Computed values

Calculations on YSc<sub>3</sub>Ni<sub>4</sub> (01-15) (space group R-3m) (non-spin-polarized) with DFT-r2SCAN yield a WF of 3.27 eV.
With DFT-r2SCAN, we obtain for the (105) surface of CaTh4Bi5 (space group Immm) a WF of 3.57 eV.
With DFT-r2SCAN, we obtain for Sc<sub>5</sub>SiS<sub>4</sub> (310) (space group I4/m) a WF of 3.09 eV.
With DFT-r2SCAN, we obtain for W<sub>2</sub>OsB<sub>2</sub> (221) (space group Pnnm) a WF of 4.97 eV.
Calculations on Ti<sub>5</sub>Os (150) (space group Cmmm) with DFT-r2SCAN yield a WF of 3.67 eV.
With DFT-r2SCAN, we obtain for Sc<sub>3</sub>Ni<sub>2</sub>Si<sub>3</sub> (041) (space group Cmcm) (non-spin-polarized) a WF of 3.49 eV.
Calculations on Y<sub>4</sub>ZrSi<sub>3</sub> (0001) (space group P-31m) with DFT-r2SCAN yield a WF of 2.83 eV.
With r2SCAN+rVV10, we obtain for LaGeBi (111) (space group Cmcm) a WF of 3.69 eV.
Calculations on ScZrOs<sub>2</sub> (311) (space group Fm-3m) with DFT-r2SCAN yield a WF of 3.44 eV.
Calculations on the (010) surface of Sm2TlTe (space group Cmcm) with DFT-r2SCAN yield a WF of 3.35 eV.
Calculations on Hf<sub>2</sub>TlC (10-10) (space group P6<sub>3</sub>/mmc) with DFT-r2SCAN yield a WF of 3.81 eV.
Calculations on Hf<sub>3</sub>O (0001) (space group R-3c) with DFT-r2SCAN yield a WF of 4.29 eV.
With DFT-r2SCAN, we obtain for Ta<sub>3</sub>SiN<sub>2</sub> (10-10) (space group P6<sub>3</sub>/mmc) a WF of 3.53 eV.
Calculations on NaB<sub>6</sub> (110) (space group Pm-3m) with DFT-PBEsol yield a WF of 4.71 eV.
Calculations on the (010) surface of YCrB4 (space group Pbam) with DFT-PBEsol yield a WF of 4.26 eV.
Calculations on HoRuSi (101) (space group Pnma) with DFT-r2SCAN yield a WF of 3.03 eV.
With DFT-r2SCAN, we obtain for In<sub>4</sub>PbBi<sub>3</sub> (114) (space group I4/mcm) a WF of 4.13 eV.
Calculations on the (105) surface of α-ThSi2-type LaGe2 (space group I41/amd) with DFT-r2SCAN yield a WF of 3.61 eV.
Calculations on the (121) surface of La4Cu (space group I4/m) with DFT-PBEsol yield a WF of 3.00 eV.
Calculations on NiZnAl<sub>4</sub> (211) (space group I4/mcm) (non-spin-polarized) with DFT-r2SCAN yield a WF of 4.28 eV.
With r2SCAN+rVV10, we obtain for SiS (101) (space group Pnma) a WF of 5.30 eV.
With DFT-r2SCAN, we obtain for VFe<sub>3</sub>Si<sub>2</sub> (010) (space group C2/m) a WF of 4.65 eV.
Calculations on ScV<sub>2</sub>Al<sub>4</sub> (301) (space group I4/mmm) with DFT-PBEsol yield a WF of 4.06 eV.
With DFT-r2SCAN, we obtain for ScAsTe (001) (space group P4/nmm) a WF of 5.85 eV.